When NaSrPt2H6 (P4/mmm) is calculated with r2SCAN, the magnetization M is 0.00 μB/atom.